DFT results

| formula | case | functional | remark | Hf 4f7/2 BE (vs. E_vac of the adsorbate-free surface, one-point calibration to experiment) [eV] |
|---|---|---|---|---|
| hydroxylated monoclinic HfO₂(-111) surface (2.3 terminal OH/nm², 2.3 bridging OH/nm²) | surface Hf atom (bonded to 6 O, and to O of the adsorbate; 1.8 Å below the adsorbate-free surface's top heavy atom) beside the adsorbed product of the step O-H* + O-Ti(OiPr)3* → (O)2Ti(OiPr)2* + iPrOH (earlier: Ti(OiPr)4 binds at O-H and loses OiPr as iPrOH), coverage 0.76 per nm² | r2SCAN ΔSCF on r2SCAN+rVV10 geometries | its lab check passed, but had no case like this; its calibration, in a metal, may not carry over; the product may have lower forms; less sure for a transition metal in a compound | 21.40 |